Simulation summary

* CsCl-type rhodium aluminide, +2% biaxial strain in the (110) plane: HSEsol theoretical band gap 0.0 eV